First-principles data

HISS predicts that S on As's site with added H near the interface of Al2O3 on As-terminated In0.5Ga0.5As(001) (interface 1 (Al$_2$O$_3$ on the upper As-terminated In$_{0.5}$Ga$_{0.5}$As(001) face), 4.0 Å into the In$_{0.5}$Ga$_{0.5}$As) (remark: one site in one model; not checked against measurements) has a binding energy (positive if bound) relative to a free H atom (charge +1 before and after) of 1.13 eV, a binding energy (positive if bound) relative to a free H atom (charge 0 before and after) of 2.55 eV, a binding energy (positive if bound) relative to a free H atom (Fermi level at mid-gap of In0.5Ga0.5As) of 1.87 eV and a binding energy (positive if bound) relative to a free H atom (Fermi level at the CBM of In0.5Ga0.5As) of 2.29 eV. HISS predicts that a near-interface V_S–H defect in an a-HfO$_2$/ML MoS$_2$ stack (d = 1.5 Å from interface 1 into ML MoS$_2$) (remark: one site in one model; the passivant doesn't stay bonded at the defect; a broken-symmetry spin state; its depth differs with its charge; not checked against measurements) has a binding energy (positive if bound) relative to a free H atom (charge 0 before and after) of 4.03 eV, a binding energy (positive if bound) relative to a free H atom (Fermi level at mid-gap of monolayer MoS2) of 4.03 eV and a binding energy (positive if bound) relative to a free H atom (Fermi level at the CBM of monolayer MoS2) of 2.84 eV. HISS predicts that the Pt_Si–H complex near the Si(001)/SiO$_2$ interface (d$_{int}$ = 3.6 Å (in Si, from interface #1)) (remark: one site in one model; not checked against measurements) has a binding energy (positive if bound) relative to a free H atom (Fermi level at the CBM of Si) of 2.61 eV. r2SCAN gives oxygen-vacancy–hydrogen complex near the interface of an amorphous Al$_2$O$_3$ film on amorphous InGa$_3$Zn$_2$O$_8$ (5.2 Å from interface 1 on the amorphous Al$_2$O$_3$ side) (remark: one site in one model; a lower structure may be missing; the passivant doesn't stay bonded at the defect; its depth differs with its charge; not checked against measurements) a binding energy (positive if bound) relative to a free H atom (charge +2 before and after) of 1.48 eV. r2SCAN gives a V_N–H complex near the pseudomorphic Al$_{0.25}$Ga$_{0.75}$N/GaN(0001) interface (1.0 Å into the Al0.25Ga0.75N from interface 1, the Ga face, (0001), of GaN against Al0.25Ga0.75N) (remark: one site in one model; the passivant doesn't stay bonded at the defect; not checked against measurements) a binding energy (positive if bound) relative to a free H atom (charge +2 before and after) of 3.35 eV, a binding energy (positive if bound) relative to a free H atom (Fermi level at the VBM of GaN) of 3.26 eV and a binding energy (positive if bound) relative to a free H atom (Fermi level at mid-gap of GaN) of 2.08 eV. HISS gives an S vacancy with added H near the interface of h-BN on monolayer MoS$_2$ (d = 1.5 Å from interface 1 into ML MoS$_2$) (remark: one site in one model; the defect moves or rebonds away from this site; includes a wider rearrangement of the stack; not checked against measurements) a binding energy (positive if bound) relative to a free H atom (charge +1 before and after) of 3.41 eV, a binding energy (positive if bound) relative to a free H atom (charge 0 before and after) of 2.87 eV, a binding energy (positive if bound) relative to a free H atom (Fermi level at the VBM of monolayer MoS2) of 3.41 eV and a binding energy (positive if bound) relative to a free H atom (Fermi level at mid-gap of monolayer MoS2) of 2.87 eV. HISS gives nitrogen substituting for oxygen together with added hydrogen near the amorphous Al$_2$O$_3$/amorphous InGaZnO$_4$ interface (6.6 Å from interface 2 on the amorphous InGaZnO$_4$ side) (remark: one site in one model; the passivant doesn't stay bonded at the defect; includes a wider rearrangement of the stack; not checked against measurements) a binding energy (positive if bound) relative to a free H atom (charge 0 before and after) of 5.25 eV. HISS predicts that F on N's site with added H near the interface of Si3N4 on the polar faces of GaN (6.1 Å into the GaN from interface 1, the Ga face, (0001), of GaN against Si3N4) (remark: one site in one model; not checked against measurements) has a binding energy (positive if bound) relative to a free H atom (charge +2 before and after) of 0.57 eV, a binding energy (positive if bound) relative to a free H atom (charge +1 before and after) of 2.76 eV, a binding energy (positive if bound) relative to a free H atom (Fermi level at the VBM of GaN) of 3.52 eV, a binding energy (positive if bound) relative to a free H atom (Fermi level at mid-gap of GaN) of 1.49 eV and a binding energy (positive if bound) relative to a free H atom (Fermi level at the CBM of GaN) of 1.48 eV. r2SCAN gives the P_Si–H complex near the Si(001)/Si$_4$O$_5$N$_2$ interface (d$_{int}$ = 7.7 Å (in Si, from interface #1)) (remark: one site in one model; its depth differs with its charge; not checked against measurements) a binding energy (positive if bound) relative to a free H atom (charge +1 before and after) of 0.87 eV and a binding energy (positive if bound) relative to a free H atom (Fermi level at the VBM of Si) of 1.03 eV. HSE06 gives Si on Ga's site with added H near the interface of amorphous SiO2 on β-Ga2O3(-201) (interface 1, 2.5 Å deep in β-Ga$_2$O$_3$) (remark: one site in one model; its depth differs with its charge; not checked against measurements) a binding energy (positive if bound) relative to a free H atom (Fermi level at the VBM of β-Ga2O3) of 5.64 eV, a binding energy (positive if bound) relative to a free H atom (Fermi level at mid-gap of β-Ga2O3) of 3.54 eV and a binding energy (positive if bound) relative to a free H atom (Fermi level at the CBM of β-Ga2O3) of 1.44 eV. HISS predicts that magnesium substituting for gallium together with added hydrogen near the amorphous HfO$_2$/amorphous InGa$_3$Zn$_2$O$_8$ interface (2.9 Å from interface 1 on the amorphous InGa$_3$Zn$_2$O$_8$ side) (remark: one site in one model; its depth differs with its charge; not checked against measurements) has a binding energy (positive if bound) relative to a free H atom (Fermi level at the VBM of amorphous InGa3Zn2O8) of 6.45 eV. HISS predicts that N on C's site with added H near the interface of nitrided SiO2 on the polar faces of 4H-SiC (nitrided SiO$_2$/4H-SiC interface 1 (Si face, (0001)), 3.8 Å into the 4H-SiC) (remark: one site in one model; its depth differs with its charge; not checked against measurements) has a binding energy (positive if bound) relative to a free H atom (charge +1 before and after) of -0.36 eV and a binding energy (positive if bound) relative to a free H atom (Fermi level at the VBM of 4H-SiC) of 2.17 eV. r2SCAN predicts that tungsten substituting for zinc together with added hydrogen near the amorphous HfO$_2$/amorphous InGaZn$_4$O$_7$ interface (0.3 Å from interface 1 on the amorphous HfO$_2$ side) (remark: one site in one model; includes a wider rearrangement of the stack; not checked against measurements) has a binding energy (positive if bound) relative to a free H atom (charge +3 before and after) of 2.08 eV and a binding energy (positive if bound) relative to a free H atom (charge +2 before and after) of 2.12 eV. HSE06 gives an In dangling bond (backed by two As and two O) with added H near the interface of Al2O3 on In-terminated InAs(001) (1.0 Å into the InAs from interface 1, its upper cation-terminated (001) face against Al$_2$O$_3$) (remark: one site in one model; a lower structure may be missing; not checked against measurements) a binding energy (positive if bound) relative to a free H atom (Fermi level at the CBM of InAs) of 0.61 eV. HISS predicts that a near-interface Ga dangling bond (three N neighbours) with an extra H, Al$_2$SiO$_5$ on GaN(0001) (0.8 Å deep in GaN, interface 1, Ga-face (0001) GaN/Al$_2$SiO$_5$) (remark: one site in one model; a lower structure may be missing; a form with H as a separate proton is probably lower; not checked against measurements) has a binding energy (positive if bound) relative to a free H atom (charge 0 before and after) of 3.24 eV and a binding energy (positive if bound) relative to a free H atom (Fermi level at the VBM of GaN) of -0.16 eV. HSE06 predicts that Si on Zn's site with added H near the interface of amorphous Al2O3 on ZnO(11-20) (distance from interface 1 into the ZnO: 2.4 Å) (remark: one site in one model; not checked against measurements) has a binding energy (positive if bound) relative to a free H atom (Fermi level at the VBM of ZnO) of 3.98 eV, a binding energy (positive if bound) relative to a free H atom (Fermi level at mid-gap of ZnO) of 2.72 eV and a binding energy (positive if bound) relative to a free H atom (Fermi level at the CBM of ZnO) of 1.46 eV. r2SCAN gives near-interface C_O after H addition in a stack of amorphous Al$_2$O$_3$ on (001)-oriented bixbyite In$_2$O$_3$ (6.2 Å from interface 1, on the bixbyite In$_2$O$_3$ side) (remark: one site in one model; the defect moves or rebonds away from this site; an unsure charge correction; the passivant doesn't stay bonded at the defect; includes a wider rearrangement of the stack; its depth differs with its charge; not checked against measurements) a binding energy (positive if bound) relative to a free H atom (charge +5 before and after) of 3.14 eV. HSE06 gives C on Ga's site with added H near the interface of SiO2 on the polar faces of GaN (3.7 Å deep in GaN, interface 1, Ga-face (0001) GaN/SiO$_2$) (remark: one site in one model; the passivant doesn't stay bonded at the defect; not checked against measurements) a binding energy (positive if bound) relative to a free H atom (charge +2 before and after) of 4.40 eV, a binding energy (positive if bound) relative to a free H atom (charge +1 before and after) of 2.64 eV, a binding energy (positive if bound) relative to a free H atom (Fermi level at the VBM of GaN) of 4.40 eV and a binding energy (positive if bound) relative to a free H atom (Fermi level at mid-gap of GaN) of 3.15 eV. r2SCAN predicts that oxygen-vacancy–hydrogen complex near the interface of an amorphous La$_2$O$_3$ film on amorphous SiO$_2$ (3.1 Å from interface 1 on the amorphous La$_2$O$_3$ side) (remark: one site in one model; a lower structure may be missing; the passivant doesn't stay bonded at the defect; includes a wider rearrangement of the stack; its depth differs with its charge; not checked against measurements) has a binding energy (positive if bound) relative to a free H atom (charge +2 before and after) of 1.82 eV. HSE06 gives a •N≡Al2Ga dangling bond with an added H, near the interface of Si$_3$N$_4$ on polar-face Al$_{0.25}$Ga$_{0.75}$N (1.0 Å deep in Al$_{0.25}$Ga$_{0.75}$N, interface 2, N-face (000-1) Al$_{0.25}$Ga$_{0.75}$N/Si$_3$N$_4$) (remark: one site in one model; a lower structure may be missing; not checked against measurements) a binding energy (positive if bound) relative to a free H atom (charge 0 before and after) of 4.83 eV, a binding energy (positive if bound) relative to a free H atom (Fermi level at the VBM of Al0.25Ga0.75N) of 4.83 eV, a binding energy (positive if bound) relative to a free H atom (Fermi level at mid-gap of Al0.25Ga0.75N) of 4.41 eV and a binding energy (positive if bound) relative to a free H atom (Fermi level at the CBM of Al0.25Ga0.75N) of 2.55 eV. HSE06 gives the H-decorated V_N near the interface between Al$_2$O$_3$ and GaN(0001) (1.5 Å deep in GaN, interface 1, Ga-face (0001) GaN/Al$_2$O$_3$) (remark: one site in one model; the defect moves or rebonds away from this site; includes a wider rearrangement of the stack; the passivant doesn't stay bonded at the defect; its depth differs with its charge; not checked against measurements) a binding energy (positive if bound) relative to a free H atom (charge +3 before and after) of 0.80 eV, a binding energy (positive if bound) relative to a free H atom (charge +2 before and after) of 2.90 eV, a binding energy (positive if bound) relative to a free H atom (Fermi level at the VBM of GaN) of 3.35 eV and a binding energy (positive if bound) relative to a free H atom (Fermi level at mid-gap of GaN) of 2.00 eV. r2SCAN predicts that oxygen-vacancy–hydrogen complex near the interface of an amorphous HfO$_2$ film on amorphous Al$_2$O$_3$ (0.1 Å from interface 1 on the amorphous Al$_2$O$_3$ side) (remark: one site in one model; a nearby site is lower; a lower state of another sort isn't counted; not checked against measurements) has a binding energy (positive if bound) relative to a free H atom (charge +1 before and after) of 3.76 eV. HSE06 predicts that N on O's site with added H near the interface of amorphous HfO2 on amorphous In3GaZn2O8 (0.5 Å into the amorphous In3GaZn2O8 from interface 1) (remark: one site in one model; includes a wider rearrangement of the stack; the passivant doesn't stay bonded at the defect; not checked against measurements) has a binding energy (positive if bound) relative to a free H atom (charge +5 before and after) of 2.75 eV, a binding energy (positive if bound) relative to a free H atom (charge +3 before and after) of 3.04 eV, a binding energy (positive if bound) relative to a free H atom (charge +2 before and after) of 3.44 eV, a binding energy (positive if bound) relative to a free H atom (Fermi level at the VBM of amorphous In3GaZn2O8) of 4.57 eV and a binding energy (positive if bound) relative to a free H atom (Fermi level at mid-gap of amorphous In3GaZn2O8) of 3.44 eV. r2SCAN predicts that N on O's site with added H near the interface of amorphous SiO2 on amorphous InGaZnO4 (model 2) (3.5 Å into the amorphous InGaZnO4 from interface 2) (remark: one site in one model; includes a wider rearrangement of the stack; the passivant doesn't stay bonded at the defect; not checked against measurements) has a binding energy (positive if bound) relative to a free H atom (charge +1 before and after) of 5.00 eV. HSE06 gives tin substituting for gallium together with added hydrogen near the amorphous HfO$_2$/amorphous InGaZnO$_4$ interface (2.4 Å from interface 2 on the amorphous InGaZnO$_4$ side) (remark: one site in one model; not checked against measurements) a binding energy (positive if bound) relative to a free H atom (Fermi level at the VBM of amorphous InGaZnO4) of 5.39 eV, a binding energy (positive if bound) relative to a free H atom (Fermi level at mid-gap of amorphous InGaZnO4) of 4.08 eV and a binding energy (positive if bound) relative to a free H atom (Fermi level at the CBM of amorphous InGaZnO4) of 2.76 eV. HISS predicts that a Si dangling bond with two Si back bonds and one O back bond near the Si(001)/HfSiO$_4$ interface after H addition (at a depth of 0.7 Å in Si, measured from interface 1 between its upper (001) face and HfSiO$_4$) (remark: one site in one model; a lower structure may be missing; the same calculation in HSE06 missed its lab check) has a binding energy (positive if bound) relative to a free H atom (charge 0 before and after) of 3.62 eV, a binding energy (positive if bound) relative to a free H atom (Fermi level at the VBM of Si) of 3.12 eV, a binding energy (positive if bound) relative to a free H atom (Fermi level at mid-gap of Si) of 3.62 eV and a binding energy (positive if bound) relative to a free H atom (Fermi level at the CBM of Si) of 3.61 eV. HISS predicts that B on Si's site with added H near the interface of pseudomorphic Si0.75Ge0.25 on Si(001) (0.7 Å into the Si from interface 1) (remark: one site in one model; the passivant doesn't stay bonded at the defect; not checked against measurements) has a binding energy (positive if bound) relative to a free H atom (charge -1 before and after) of 0.20 eV. HSE06 predicts that an O vacancy with added H near the interface of HfO2 on Ge(001) (0.4 Å into the amorphous HfO2 from interface 1, the upper (001) face of Ge against HfO2) (remark: one site in one model; includes a wider rearrangement of the stack; the passivant doesn't stay bonded at the defect; not checked against measurements) has a binding energy (positive if bound) relative to a free H atom (charge -1 before and after) of 3.09 eV. HISS predicts that oxygen-vacancy–hydrogen complex near the interface of an amorphous Al$_2$O$_3$ film on amorphous SiO$_2$ (5.2 Å from interface 1 on the amorphous Al$_2$O$_3$ side) (remark: one site in one model; not checked against measurements) has a binding energy (positive if bound) relative to a free H atom (charge -1 before and after) of 2.95 eV and a binding energy (positive if bound) relative to a free H atom (Fermi level at the CBM of amorphous Al2O3) of 2.03 eV. HISS predicts that an O vacancy with added H near the interface of Al2O3 on Al0.25Ga0.75N(0001) (0.8 Å into the amorphous Al2O3 from interface 1, the Ga face, (0001), of Al0.25Ga0.75N against Al2O3) (remark: one site in one model; a nearby site is lower; a lower state of another sort isn't counted; a lower structure may be missing; not checked against measurements) has a binding energy (positive if bound) relative to a free H atom (Fermi level at mid-gap of Al0.25Ga0.75N) of 2.98 eV. HISS gives an O vacancy with added H near the interface of amorphous Hf0.5Zr0.5O2 on amorphous SiO2 (1.2 Å into the amorphous Hf0.5Zr0.5O2 from interface 1) (remark: one site in one model; a nearby site is lower; a lower state of another sort isn't counted; a lower structure may be missing; the passivant doesn't stay bonded at the defect; not checked against measurements) a binding energy (positive if bound) relative to a free H atom (charge +2 before and after) of 1.24 eV.